Relaxed structures from a DFT study of Fe on Zn's site in MgZn3Se4 (P-43m)

They can include metastable forms and reference structures, such as a clean host or a free molecule. Learned potentials proposed many of the starting structures, and made any amorphous part.

A periodic cell (FeMg6Se24Zn17, net moment 4 μB), relaxed in r2SCAN:
48
Lattice="-5.7376 -5.7376 5.7376 -5.7376 5.7376 5.7376 -5.7376 0 -11.4751" pbc="T T T"
Se -7.206 -1.468 -10.004
Se -7.232 1.476 -7.215
Mg -5.738 0.017 -5.75
Mg -11.479 -5.719 -5.723
Zn -8.595 -2.866 -5.745
Zn -8.622 2.872 -5.732
Se -9.984 -4.261 -4.259
Se -7.196 -1.46 -4.277
Se -10.014 1.466 -4.272
Fe -11.477 -2.865 -2.868
Zn -8.596 0.007 -2.876
Zn -2.87 -0.007 -2.868
Zn -11.476 2.864 -2.869
Zn -5.737 2.864 -2.871
Se -7.196 -4.269 -1.473
Se -9.98 -1.473 -1.475
Se -4.27 -1.472 -1.47
Se -12.941 1.466 -1.467
Se -7.205 1.472 -1.467
Se -10.01 4.27 -1.471
Zn -8.594 -2.878 0.005
Mg -11.468 -0.008 -0.009
Mg -5.74 -0.001 -0.003
Zn -8.608 2.869 -0.003
Se -10.003 -4.268 1.47
Se -12.939 -1.473 1.463
Se -7.205 -1.469 1.469
Se -10.001 1.462 1.463
Se -4.281 1.469 1.471
Se -7.208 4.264 1.472
Zn -5.741 -2.873 2.87
Zn -14.332 -0.012 2.87
Zn -8.607 -0.008 2.869
Zn -2.883 -0.011 2.867
Zn -11.469 2.865 2.858
Zn -5.743 2.866 2.878
Se -7.212 -4.267 4.268
Se -10.014 -1.467 4.268
Se -4.277 -1.472 4.274
Se -7.212 1.464 4.274
Se -4.283 4.279 4.279
Zn -8.622 -2.875 5.731
Mg -11.478 0 5.743
Mg -5.749 -0.01 5.747
Zn -8.607 2.868 5.738
Se -7.235 -1.474 7.214
Se -10.011 1.473 7.206
Zn -8.619 0.005 8.613

A periodic cell (FeMg6Se24Zn17, charge +2, net moment 4 μB), relaxed in r2SCAN with forces of up to 0.10 eV/Å left:
48
Lattice="-5.7376 -5.7376 5.7376 -5.7376 5.7376 5.7376 -5.7376 0 -11.4751" pbc="T T T"
Mg -5.748 0.007 -11.462
Se -9.998 -1.468 -7.211
Se -7.205 1.505 -7.243
Zn -8.573 -2.837 -5.769
Mg -11.465 -0.02 -5.743
Mg -5.731 0.008 -5.749
Zn -8.646 2.906 -5.706
Se -7.202 -1.462 -4.282
Se -10.017 1.466 -4.275
Se -10.017 -4.229 -4.225
Se -12.94 -1.492 -4.225
Fe -11.48 -2.865 -2.865
Zn -5.719 -2.85 -2.883
Zn -8.572 0.024 -2.916
Zn -2.869 -0.006 -2.87
Zn -11.476 2.858 -2.868
Zn -5.746 2.864 -2.865
Zn -14.379 0.023 -2.823
Se -7.197 -4.251 -1.48
Se -10.017 -1.489 -1.513
Se -4.256 -1.472 -1.467
Se -12.937 1.465 -1.459
Se -7.221 1.467 -1.477
Se -10.009 4.266 -1.471
Zn -8.565 -2.907 0.032
Mg -11.488 -0.018 0.01
Mg -5.74 -0.003 -0.01
Zn -8.605 2.854 0.009
Se -10.009 -4.262 1.472
Se -12.956 -1.468 1.477
Se -7.206 -1.469 1.468
Se -10.007 1.457 1.47
Se -4.28 1.48 1.476
Se -7.219 4.265 1.468
Zn -2.901 -0.023 2.816
Zn -5.729 -2.874 2.863
Zn -14.312 -0.022 2.92
Zn -8.607 -0.01 2.869
Zn -5.753 2.88 2.879
Se -7.205 -4.263 4.265
Se -10.01 -1.469 4.271
Se -7.205 1.455 4.268
Se -4.28 4.277 4.281
Zn -8.649 -2.91 5.702
Mg -11.478 -0.001 5.746
Zn -8.607 2.852 5.726
Se -9.995 1.465 7.212
Se -7.209 4.263 7.209

A periodic cell (FeMg6Se24Zn17, charge -2, net moment 2 μB), relaxed in r2SCAN:
48
Lattice="-5.7376 -5.7376 5.7376 -5.7376 5.7376 5.7376 -5.7376 0 -11.4751" pbc="T T T"
Zn -8.611 0.017 -8.54
Se -9.995 -1.485 -7.167
Se -7.168 1.465 -7.224
Zn -8.609 2.796 -5.786
Mg -11.469 -5.731 -5.729
Zn -8.611 -2.933 -5.689
Mg -11.47 -0.006 -5.718
Mg -5.745 0.013 -5.743
Se -10.044 -4.276 -4.251
Se -12.898 -1.482 -4.264
Se -7.194 -1.47 -4.263
Se -10.005 1.459 -4.245
Fe -11.476 -2.876 -2.878
Zn -5.752 -2.875 -2.865
Zn -2.866 -0.003 -2.869
Zn -11.474 2.877 -2.867
Zn -8.626 -0.045 -2.812
Se -7.208 -4.274 -1.474
Se -10.061 -1.484 -1.481
Se -4.28 -1.467 -1.467
Se -12.945 1.466 -1.485
Se -7.192 1.472 -1.467
Se -9.993 4.285 -1.468
Zn -8.615 -2.806 -0.044
Mg -11.483 -0.01 -0.019
Mg -5.746 0.005 0.013
Zn -8.602 2.868 -0.014
Se -12.955 -1.494 1.429
Se -9.981 -4.27 1.454
Se -1.483 -1.453 1.477
Se -7.213 -1.448 1.485
Se -10.019 1.483 1.461
Se -4.272 1.468 1.467
Se -7.196 4.264 1.465
Zn -11.473 -2.867 2.838
Zn -14.337 0.012 2.8
Zn -5.746 -2.857 2.896
Zn -8.613 0.023 2.874
Zn -5.725 2.859 2.869
Se -7.228 -4.271 4.284
Se -10.018 -1.453 4.256
Se -7.2 1.482 4.278
Se -4.283 4.263 4.263
Mg -11.472 0.012 5.73
Zn -8.598 -2.808 5.77
Zn -8.611 2.872 5.751
Se -10.024 1.477 7.208
Zn -8.59 -0.041 8.55

A periodic cell (FeMg6Se24Zn17, charge -4), relaxed in r2SCAN:
48
Lattice="-5.7376 -5.7376 5.7376 -5.7376 5.7376 5.7376 -5.7376 0 -11.4751" pbc="T T T"
Se -7.196 -1.448 -9.981
Zn -8.579 -0.007 -8.419
Se -7.059 1.554 -7.361
Se -10.02 -1.542 -7.113
Zn -8.575 2.677 -5.853
Mg -5.799 0.038 -5.8
Mg -11.412 -5.712 -5.691
Zn -8.608 -3.018 -5.649
Mg -11.502 -0.078 -5.647
Se -7.205 -1.459 -4.272
Se -10.103 -4.199 -4.173
Se -12.847 -1.584 -4.166
Se -9.996 1.415 -4.245
Fe -11.463 -2.89 -2.918
Zn -5.774 -2.878 -2.892
Zn -2.869 -0.007 -2.878
Zn -11.459 2.815 -2.877
Zn -8.636 -0.065 -2.753
Se -10.123 -1.595 -1.62
Se -7.232 -4.286 -1.507
Se -15.729 -1.47 -1.472
Se -4.284 -1.471 -1.469
Se -12.933 1.424 -1.502
Se -7.151 1.519 -1.459
Se -10.003 4.296 -1.498
Zn -8.635 -2.748 -0.094
Mg -11.425 -0.078 -0.099
Mg -5.735 0.022 0.028
Zn -8.611 2.908 -0.04
Se -9.974 -4.294 1.426
Se -12.92 -1.55 1.357
Se -10.014 1.489 1.426
Se -7.199 -1.428 1.512
Se -4.236 1.435 1.497
Se -7.18 4.269 1.462
Zn -14.345 -0.006 2.683
Zn -11.44 -2.849 2.797
Zn -5.759 -2.851 2.928
Zn -8.604 0.065 2.872
Zn -5.682 2.857 2.876
Se -10.006 -1.435 4.23
Se -7.224 -4.305 4.289
Se -7.179 1.487 4.3
Mg -11.476 0.03 5.698
Zn -8.573 -2.791 5.807
Zn -8.578 2.907 5.763
Se -10.05 1.521 7.183
Zn -8.57 -0.06 8.495

A periodic cell (FeMg6Se24Zn17, charge -4, net moment 2 μB), relaxed in r2SCAN with forces of up to 0.10 eV/Å left:
48
Lattice="-5.7376 -5.7376 5.7376 -5.7376 5.7376 5.7376 -5.7376 0 -11.4751" pbc="T T T"
Se -7.218 -1.435 -9.989
Zn -8.601 0.019 -8.5
Se -7.125 1.508 -7.27
Se -10.033 -1.495 -7.163
Mg -5.766 0.037 -5.755
Zn -8.59 2.744 -5.769
Mg -11.465 -5.716 -5.72
Zn -8.621 -2.959 -5.722
Mg -11.493 -0.016 -5.689
Se -7.215 -1.484 -4.318
Se -10.04 -4.258 -4.246
Se -12.885 -1.503 -4.217
Se -10.017 1.436 -4.216
Fe -11.438 -2.891 -2.907
Zn -5.767 -2.874 -2.895
Zn -2.863 0.06 -2.855
Zn -11.486 2.864 -2.864
Zn -5.745 2.865 -2.878
Zn -8.608 -0.08 -2.818
Se -7.216 -4.295 -1.481
Se -10.077 -1.505 -1.491
Se -4.282 -1.454 -1.493
Se -12.963 1.436 -1.497
Se -7.189 1.443 -1.471
Se -10.02 4.316 -1.491
Se -15.721 -1.465 -1.419
Zn -8.616 -2.815 -0.061
Mg -11.472 -0.009 -0.024
Mg -5.732 -0.002 0.008
Zn -8.582 2.91 -0.034
Se -10.004 -4.247 1.448
Se -12.94 -1.5 1.425
Se -10.012 1.498 1.437
Se -7.201 -1.466 1.476
Se -4.27 1.434 1.498
Se -7.205 4.285 1.513
Zn -14.337 0.009 2.783
Zn -5.741 -2.876 2.875
Zn -8.618 0.028 2.869
Zn -5.694 2.885 2.896
Se -7.216 -4.229 4.317
Se -10.025 -1.465 4.269
Se -7.185 1.484 4.286
Mg -11.5 -0.01 5.738
Zn -8.6 2.907 5.733
Zn -8.61 -2.804 5.817
Se -10.032 1.485 7.168
Zn -8.616 -0.044 8.536

A periodic cell (FeMg6Se24Zn17, charge -3, net moment 1 μB), relaxed in r2SCAN with forces of up to 0.10 eV/Å left:
48
Lattice="-5.7376 -5.7376 5.7376 -5.7376 5.7376 5.7376 -5.7376 0 -11.4751" pbc="T T T"
Se -7.219 -1.436 -9.978
Zn -8.607 0.022 -8.5
Se -7.119 1.49 -7.266
Se -10.002 -1.492 -7.138
Mg -5.748 0.026 -5.75
Zn -8.6 2.751 -5.805
Mg -11.462 -5.728 -5.722
Zn -8.597 -2.942 -5.677
Mg -11.482 -0.008 -5.687
Se -7.197 -1.449 -4.261
Se -10.044 -4.257 -4.248
Se -12.882 -1.512 -4.234
Se -10.009 1.457 -4.224
Fe -11.441 -2.889 -2.897
Zn -5.756 -2.866 -2.875
Zn -2.861 -0.004 -2.867
Zn -11.482 2.86 -2.85
Zn -8.635 -0.042 -2.798
Se -7.212 -4.268 -1.483
Se -15.742 -1.461 -1.464
Se -10.067 -1.504 -1.487
Se -4.281 -1.454 -1.464
Se -12.961 1.454 -1.479
Se -9.989 4.309 -1.483
Se -7.187 1.48 -1.449
Zn -8.614 -2.808 -0.037
Mg -11.474 -0.011 -0.024
Mg -5.741 0.012 0.031
Zn -8.616 2.892 -0.024
Se -12.95 -1.509 1.412
Se -10.017 1.503 1.449
Se -9.983 -4.278 1.47
Se -7.206 -1.445 1.499
Se -4.273 1.462 1.498
Se -7.192 4.271 1.465
Zn -11.475 -2.862 2.843
Zn -14.324 0.018 2.773
Zn -5.74 -2.854 2.904
Zn -8.624 0.039 2.882
Zn -5.716 2.872 2.894
Se -7.221 -4.275 4.285
Se -10.019 -1.461 4.267
Se -7.199 1.493 4.296
Mg -11.475 0.023 5.72
Zn -8.596 -2.817 5.796
Zn -8.591 2.907 5.756
Se -10.029 1.507 7.183
Zn -8.595 -0.036 8.531

A periodic cell (FeMg6Se24Zn17, charge -1, net moment 3 μB), relaxed in r2SCAN:
48
Lattice="-5.7376 -5.7376 5.7376 -5.7376 5.7376 5.7376 -5.7376 0 -11.4751" pbc="T T T"
Zn -8.605 0.003 -8.562
Se -10.017 -1.478 -7.19
Se -7.211 1.472 -7.215
Mg -5.757 0.019 -5.759
Zn -8.601 2.837 -5.764
Mg -11.461 -5.717 -5.714
Zn -8.618 -2.901 -5.712
Mg -11.493 -0.016 -5.71
Se -10.005 -4.265 -4.258
Se -7.196 -1.464 -4.269
Se -10.006 1.468 -4.263
Fe -11.478 -2.865 -2.87
Zn -2.869 -0.004 -2.868
Zn -11.476 2.864 -2.868
Zn -8.619 -0.022 -2.842
Se -7.203 -4.272 -1.471
Se -10.003 -1.474 -1.473
Se -4.272 -1.471 -1.465
Se -12.946 1.469 -1.473
Se -7.196 1.477 -1.473
Se -10.002 4.274 -1.474
Zn -8.61 -2.835 -0.024
Mg -11.46 -0.017 -0.026
Mg -5.74 0.007 0.004
Zn -8.61 2.866 -0.012
Se -9.991 -4.272 1.458
Se -12.937 -1.48 1.452
Se -7.198 -1.466 1.479
Se -1.476 -1.466 1.474
Se -10.005 1.468 1.466
Se -4.273 1.465 1.47
Se -7.206 4.265 1.467
Zn -11.471 -2.874 2.845
Zn -14.344 0.005 2.823
Zn -5.744 -2.874 2.89
Zn -8.608 -0.004 2.869
Zn -11.482 2.864 2.863
Zn -5.73 2.863 2.873
Se -7.225 -4.268 4.281
Se -10.02 -1.464 4.258
Se -7.209 1.468 4.27
Se -4.284 4.276 4.271
Mg -11.477 0.006 5.736
Zn -8.605 2.866 5.746
Zn -8.607 -2.827 5.761
Se -7.214 -1.47 7.212
Se -10.019 1.478 7.21
Zn -8.597 -0.019 8.581

A periodic cell (FeMg6Se24Zn17, charge +1, net moment 5 μB), relaxed in r2SCAN:
48
Lattice="-5.7376 -5.7376 5.7376 -5.7376 5.7376 5.7376 -5.7376 0 -11.4751" pbc="T T T"
Se -7.197 1.503 -7.23
Zn -8.573 -2.828 -5.767
Mg -5.712 0.001 -5.736
Zn -8.642 2.908 -5.708
Se -7.195 -1.462 -4.274
Se -10.01 1.464 -4.274
Se -10.021 -4.232 -4.243
Se -12.936 -1.496 -4.237
Fe -11.478 -2.865 -2.867
Zn -8.574 0.025 -2.902
Zn -2.869 -0.007 -2.869
Zn -11.476 2.865 -2.869
Zn -5.739 2.858 -2.854
Se -7.199 -4.261 -1.473
Se -10.018 -1.494 -1.499
Se -4.264 -1.471 -1.473
Se -12.945 1.464 -1.463
Se -7.215 1.462 -1.463
Se -10.008 4.26 -1.471
Zn -8.575 -2.898 0.031
Mg -11.487 0.002 0.012
Mg -5.734 -0.007 -0.007
Mg -0.029 0.002 0
Zn -8.606 2.861 0.008
Se -10.01 -4.262 1.473
Se -12.948 -1.468 1.479
Se -7.207 -1.464 1.466
Se -10.004 1.456 1.463
Se -4.279 1.475 1.473
Se -7.214 4.265 1.472
Zn -2.891 -0.021 2.827
Zn -5.738 -2.88 2.853
Zn -14.324 -0.02 2.91
Zn -8.606 -0.005 2.869
Zn -11.456 2.864 2.863
Zn -5.757 2.866 2.873
Se -7.206 -4.261 4.265
Se -10.01 -1.463 4.271
Se -4.269 -1.469 4.26
Se -7.208 1.457 4.275
Se -4.283 4.276 4.276
Zn -8.643 -2.899 5.706
Mg -11.483 -0.006 5.745
Mg -5.73 0 5.727
Zn -8.608 2.862 5.727
Se -10 1.463 7.199
Se -7.207 4.259 7.208
Zn -8.641 0.024 8.637

A periodic cell (FeMg12Se48Zn35, net moment 4 μB), relaxed in r2SCAN:
96
Lattice="5.7376 11.4751 5.7376 5.7376 5.7376 -11.4751 -5.7376 11.4751 -5.7376" pbc="T T T"
Mg 0.011 17.23 -17.198
Zn -0.005 14.348 -14.344
Se 4.267 12.943 -12.936
Se 1.465 15.751 -12.945
Mg 0 11.477 -11.473
Mg 5.731 11.47 -11.461
Zn 2.862 14.347 -11.477
Mg -0.009 17.225 -11.482
Zn 2.876 20.083 -11.472
Se 4.254 9.998 -9.99
Se 1.462 12.953 -10.007
Se 4.269 15.743 -10.009
Se -1.474 15.751 -10.007
Se 1.469 18.685 -10.012
Se 4.274 21.484 -10.006
Se 7.209 24.425 -10.002
Fe 5.74 8.609 -8.601
Zn 2.855 11.481 -8.607
Zn -0.004 14.349 -8.61
Zn 5.733 14.341 -8.608
Zn 2.866 17.209 -8.614
Zn 0.001 20.079 -8.61
Zn 5.734 20.079 -8.607
Zn 2.87 22.947 -8.611
Zn 8.605 22.946 -8.604
Se 4.251 7.22 -7.218
Se 1.462 10.01 -7.204
Se 7.226 10.001 -7.22
Se -1.467 12.948 -7.211
Se 4.271 12.937 -7.208
Se 1.474 15.742 -7.209
Se 7.206 15.743 -7.21
Se 4.266 18.678 -7.21
Se 10.008 18.686 -7.199
Se 1.471 21.481 -7.209
Se 7.201 21.481 -7.209
Se 4.268 24.419 -7.207
Mg 0.001 5.737 -5.737
Zn -2.869 8.608 -5.74
Zn 2.856 8.605 -5.732
Mg -0.003 11.48 -5.733
Mg 5.748 11.467 -5.746
Zn -2.86 14.348 -5.742
Zn 2.873 14.339 -5.741
Zn 8.608 14.348 -5.74
Mg 0.01 17.217 -5.741
Mg 5.735 17.21 -5.739
Zn 2.871 20.08 -5.741
Zn 8.597 20.083 -5.739
Se 1.464 7.205 -4.263
Se -1.465 10.001 -4.268
Se 4.271 10.004 -4.274
Se 1.472 12.946 -4.27
Se 7.21 12.944 -4.274
Se -4.247 12.961 -4.251
Se -1.458 15.747 -4.274
Se 4.267 15.743 -4.268
Se 10.007 15.752 -4.269
Se 1.472 18.688 -4.267
Se 7.201 18.682 -4.27
Se 4.267 21.482 -4.267
Zn -0.001 2.87 -2.869
Zn 2.861 5.734 -2.865
Zn -0.002 8.603 -2.866
Zn -2.858 11.468 -2.865
Zn 2.869 11.47 -2.873
Zn 0.004 14.343 -2.871
Zn 5.736 14.337 -2.873
Zn -2.852 17.215 -2.872
Zn 2.865 17.209 -2.869
Zn 8.597 17.206 -2.87
Zn 0.006 20.09 -2.869
Zn 5.734 20.079 -2.867
Zn 2.866 22.95 -2.869
Se 1.464 4.269 -1.463
Se 4.271 7.205 -1.471
Se 1.471 10.006 -1.472
Se -1.46 12.944 -1.464
Se 4.27 12.94 -1.47
Se 1.469 15.744 -1.469
Se 7.201 15.738 -1.471
Se -1.46 18.691 -1.469
Se 4.267 18.68 -1.467
Se 1.469 21.491 -1.463
Zn 2.868 8.604 -0.006
Mg 0.009 11.475 0.005
Mg 5.741 11.475 0.001
Zn 2.871 14.343 -0.004
Zn 8.606 14.343 -0.001
Mg 0.005 17.217 0.002
Se 1.473 7.206 1.472
Se 4.268 10.004 1.466
Se 1.475 12.947 1.473
Se 7.207 12.948 1.47
Se 4.267 15.745 1.469
Zn 2.874 11.471 2.871

A periodic cell (FeMg12Se48Zn35, charge -1, net moment 3 μB), relaxed in r2SCAN:
96
Lattice="5.7376 11.4751 5.7376 5.7376 5.7376 -11.4751 -5.7376 11.4751 -5.7376" pbc="T T T"
Mg 0.02 17.239 -17.183
Se 1.47 18.691 -15.731
Zn 2.864 11.474 -14.336
Zn -0.002 14.36 -14.345
Zn 2.86 22.925 -14.31
Se 4.268 12.941 -12.938
Se 1.47 15.756 -12.949
Mg 0.002 11.477 -11.476
Zn 2.855 14.346 -11.486
Mg -0.022 17.236 -11.499
Zn 2.851 20.112 -11.5
Mg 5.735 22.958 -11.47
Zn 2.885 8.643 -11.448
Mg 5.716 11.452 -11.447
Se 4.264 10.003 -9.991
Se 1.462 12.952 -10.012
Se -1.469 15.748 -10.008
Se 4.269 15.741 -10.009
Se 1.471 18.683 -10.014
Se 7.21 18.679 -10.001
Se 4.272 21.486 -10.003
Zn 2.884 5.761 -8.568
Zn 0.016 8.606 -8.602
Fe 5.738 8.609 -8.604
Zn -2.864 11.475 -8.6
Zn 2.879 11.457 -8.635
Zn -0.006 14.34 -8.615
Zn 5.734 14.33 -8.608
Zn 2.862 17.213 -8.619
Zn 8.617 17.212 -8.593
Zn 5.734 20.089 -8.609
Zn 2.869 22.951 -8.613
Se 4.269 7.218 -7.214
Se 1.471 10.008 -7.202
Se 7.21 10 -7.215
Se -1.46 12.945 -7.21
Se 4.271 12.937 -7.205
Se 1.468 15.744 -7.21
Se 7.203 15.741 -7.206
Se 4.273 18.675 -7.21
Se 10.007 18.686 -7.198
Se 1.47 21.481 -7.208
Se 7.198 21.481 -7.21
Se 4.268 24.423 -7.208
Zn 2.884 8.57 -5.758
Mg 5.761 11.451 -5.759
Zn 2.868 2.869 -5.736
Mg 0.003 5.736 -5.734
Zn -2.868 8.613 -5.742
Mg 0 11.47 -5.741
Zn -2.885 14.31 -5.712
Zn 2.873 14.334 -5.748
Zn 8.611 14.347 -5.731
Mg -0.001 17.21 -5.736
Mg 5.743 17.213 -5.731
Zn 2.874 20.077 -5.744
Se 1.463 7.2 -4.26
Se -1.46 9.998 -4.272
Se 4.267 10.007 -4.274
Se 1.468 12.945 -4.271
Se 7.203 12.945 -4.27
Se -1.463 15.747 -4.27
Se 4.267 15.74 -4.269
Se 10.001 15.753 -4.264
Se 1.47 18.686 -4.27
Se 7.206 18.681 -4.269
Se 4.271 21.478 -4.271
Zn -0.001 2.875 -2.855
Zn 2.857 5.726 -2.865
Zn -0.007 8.594 -2.873
Zn 5.737 8.605 -2.885
Zn -2.879 11.496 -2.905
Zn 2.865 11.462 -2.878
Zn -0.01 14.343 -2.871
Zn 5.736 14.336 -2.865
Zn 2.866 17.209 -2.868
Zn 0.004 20.088 -2.864
Se 1.47 4.267 -1.457
Se 4.272 7.205 -1.473
Se 1.464 10.002 -1.468
Se -1.464 12.944 -1.466
Se 4.261 12.937 -1.468
Se 1.465 15.748 -1.465
Se 7.196 15.733 -1.465
Se -1.459 18.694 -1.466
Se 4.269 18.678 -1.469
Se 1.467 21.49 -1.468
Zn 2.862 8.596 -0.002
Mg -0.002 11.479 -0.001
Mg 5.741 11.477 0
Zn 2.865 14.345 -0.002
Se 1.473 7.2 1.471
Se 4.269 10.007 1.464
Se 7.205 12.944 1.475
Se 4.264 15.744 1.47
Se 1.472 18.688 1.47

A periodic cell (FeMg12Se48Zn35, charge +1, net moment 5 μB), relaxed in r2SCAN:
96
Lattice="5.7376 11.4751 5.7376 5.7376 5.7376 -11.4751 -5.7376 11.4751 -5.7376" pbc="T T T"
Se 1.453 18.729 -15.713
Zn 2.89 17.199 -14.308
Se 4.269 12.944 -12.94
Se 1.462 15.747 -12.945
Se 4.266 24.42 -12.942
Mg -0.005 11.474 -11.47
Zn 2.871 14.35 -11.473
Mg 0.018 17.204 -11.457
Zn 2.894 20.054 -11.444
Se 4.293 9.98 -9.969
Se 1.475 12.941 -10.002
Se 7.204 12.955 -10.004
Se -1.472 15.751 -10.009
Se 4.267 15.752 -10.01
Se 1.463 18.689 -10
Se 4.266 21.487 -10.011
Se 7.205 24.422 -10.005
Fe 5.74 8.613 -8.603
Zn 2.851 11.507 -8.565
Zn -0.003 14.348 -8.602
Zn 5.739 14.366 -8.607
Zn 2.871 17.213 -8.604
Zn 0 20.082 -8.584
Zn 5.733 20.076 -8.608
Zn 2.862 22.948 -8.609
Zn 5.73 25.809 -8.607
Se 4.292 7.248 -7.231
Se 1.465 10.01 -7.205
Se 7.189 9.979 -7.238
Se -1.481 12.949 -7.2
Se 4.279 12.956 -7.206
Se 1.469 15.744 -7.21
Se 7.207 15.755 -7.204
Se 4.264 18.687 -7.208
Se 1.47 21.485 -7.205
Se 7.21 21.486 -7.202
Se 4.266 24.416 -7.207
Zn -2.843 14.398 -5.763
Zn 8.582 20.054 -5.761
Zn 2.854 8.654 -5.705
Mg -0.002 11.487 -5.731
Mg 5.719 11.491 -5.726
Zn 8.597 14.348 -5.747
Zn 2.868 14.352 -5.735
Mg 0.008 17.22 -5.742
Mg 5.73 17.217 -5.741
Mg 11.457 17.213 -5.748
Zn 2.861 20.078 -5.737
Se 1.474 7.216 -4.278
Se -1.48 10.018 -4.27
Se 4.28 10.013 -4.258
Se 1.473 12.948 -4.271
Se 7.207 12.943 -4.279
Se 4.271 15.747 -4.27
Se 10.009 15.746 -4.273
Se -1.46 15.751 -4.261
Se 1.464 18.685 -4.265
Se 7.203 18.689 -4.263
Se 4.26 21.486 -4.266
Zn 2.871 5.748 -2.87
Zn -0.002 8.617 -2.869
Zn 2.869 11.487 -2.863
Zn 0.019 14.348 -2.865
Zn 5.736 14.344 -2.878
Zn 2.863 17.212 -2.874
Zn 8.59 17.194 -2.899
Zn -0.005 20.088 -2.877
Zn 5.716 20.086 -2.867
Zn 2.856 22.952 -2.873
Se 1.461 4.278 -1.474
Se 4.263 7.207 -1.462
Se 1.468 10.013 -1.476
Se 4.276 12.949 -1.471
Se -1.463 12.952 -1.467
Se 1.472 15.746 -1.471
Se 7.214 15.753 -1.474
Se 4.263 18.684 -1.47
Se 1.462 21.491 -1.462
Mg 0.02 5.76 -0.009
Zn 2.868 8.619 -0.006
Mg 0.009 11.477 0.004
Mg 5.736 11.476 0
Zn 2.869 14.343 -0.009
Zn 8.606 14.341 -0.004
Mg 0.006 17.213 -0.003
Mg 5.735 17.217 -0.005
Zn 2.862 20.081 -0.006
Se 4.265 10.011 1.469
Se 1.469 12.952 1.467
Se 7.203 12.951 1.465
Se 4.268 15.747 1.462
Zn 2.894 5.771 2.839
Zn 2.862 11.474 2.86
Zn 5.732 14.348 2.854
Zn 2.87 17.209 2.862
Se 4.27 12.95 4.266

A periodic cell (FeMg6Se24Zn17, charge +1, net moment 5 μB), relaxed in HSE06:
48
Lattice="-5.7376 -5.7376 5.7376 -5.7376 5.7376 5.7376 -5.7376 0 -11.4751" pbc="T T T"
Se -7.191 1.5 -7.235
Zn -8.583 -2.829 -5.764
Mg -5.713 0.004 -5.736
Zn -8.634 2.91 -5.712
Se -7.193 -1.461 -4.282
Se -10.011 1.464 -4.281
Se -12.936 4.264 -4.275
Se -10.028 -4.235 -4.237
Se -12.93 -1.497 -4.237
Fe -11.479 -2.865 -2.867
Zn -8.578 0.023 -2.906
Zn -2.87 -0.011 -2.869
Zn -11.476 2.869 -2.87
Zn -5.741 2.866 -2.852
Zn -14.374 0.024 -2.832
Se -7.196 -4.262 -1.474
Se -10.025 -1.496 -1.499
Se -4.271 -1.467 -1.464
Se -12.94 1.466 -1.456
Se -7.211 1.457 -1.462
Se -10.017 4.265 -1.462
Zn -8.581 -2.907 0.029
Mg -11.488 0.001 0.011
Mg -5.735 -0.005 -0.003
Mg -0.027 0.005 0
Zn -8.606 2.864 0.006
Se -10.016 -4.267 1.477
Se -12.945 -1.459 1.474
Se -7.207 -1.466 1.457
Se -10.007 1.451 1.457
Se -4.282 1.475 1.472
Se -7.206 4.27 1.464
Zn -2.889 -0.021 2.821
Zn -5.735 -2.872 2.852
Zn -14.327 -0.021 2.915
Zn -8.607 -0.008 2.868
Zn -11.454 2.867 2.861
Zn -5.761 2.866 2.876
Se -7.198 -4.268 4.259
Se -10.009 -1.464 4.282
Se -4.27 -1.457 4.265
Se -7.208 1.45 4.28
Se -4.287 4.279 4.281
Zn -8.634 -2.908 5.706
Mg -11.483 -0.004 5.741
Mg -5.729 0 5.729
Zn -8.608 2.864 5.73
Se -10.004 1.456 7.2

A periodic cell (FeMg6Se24Zn17, net moment 4 μB), relaxed in HSE06:
48
Lattice="-5.7376 -5.7376 5.7376 -5.7376 5.7376 5.7376 -5.7376 0 -11.4751" pbc="T T T"
Se -7.233 1.462 -7.197
Mg -11.478 -5.728 -5.726
Zn -8.59 -2.869 -5.746
Mg -5.739 0.009 -5.748
Zn -8.626 2.869 -5.73
Se -9.983 -4.275 -4.277
Se -7.193 -1.461 -4.279
Se -10.018 1.46 -4.265
Fe -11.477 -2.867 -2.868
Zn -8.592 0.004 -2.873
Zn -2.87 -0.005 -2.868
Zn -11.476 2.872 -2.869
Se -7.197 -4.276 -1.466
Se -9.983 -1.46 -1.461
Se -4.275 -1.465 -1.464
Se -12.934 1.46 -1.472
Se -7.198 1.473 -1.469
Se -10.007 4.275 -1.467
Zn -8.591 -2.871 0.006
Mg -11.469 -0.006 -0.005
Mg -5.743 -0.001 -0.002
Zn -8.608 2.868 -0.001
Se -10.005 -4.274 1.459
Se -12.936 -1.474 1.457
Se -7.199 -1.464 1.472
Se -1.471 -1.463 1.467
Se -10.012 1.464 1.463
Se -4.281 1.461 1.466
Se -7.205 4.272 1.465
Zn -11.47 -2.872 2.861
Zn -5.743 -2.873 2.876
Zn -14.33 -0.012 2.865
Zn -8.608 -0.002 2.868
Zn -2.885 -0.012 2.872
Zn -11.473 2.867 2.865
Zn -5.742 2.867 2.872
Se -7.21 -4.274 4.278
Se -10.017 -1.463 4.267
Se -4.281 -1.473 4.282
Se -7.204 1.462 4.275
Se -4.286 4.277 4.279
Zn -8.625 -2.871 5.731
Mg -11.474 -0.001 5.742
Mg -5.747 -0.006 5.745
Zn -8.607 2.868 5.737
Se -7.234 -1.46 7.199
Se -10.016 1.473 7.206
Zn -8.622 0.005 8.611
